compound; symmetry; theory; remark; formation energy [eV per atom]
Rb2GeCl4; C2/m, No. 12; HSE06 hybrid DFT; -; -1.50
Pd4GeSi; P4/mmm; HSE06 hybrid DFT; doubtful: it includes the strain energy of another functional's geometry; -0.67
FeCoCd; P63/mmc, No. 194; PET-OMat-S (machine-learned potential); -; 0.42
In3Al2P3As2; Cm; r2SCAN meta-GGA; -; -0.49
PtGe4; P3121; OFR2; doubtful: it includes the strain energy of another functional's geometry; -0.10
AuBGeS4; I-4; MS0; -; -0.24
Al4Ir3RhCo2; Amm2, No. 38; GGA-PBEsol; -; -0.55
Y4SeTe5; C2/m; GGA-PBEsol; -; -1.42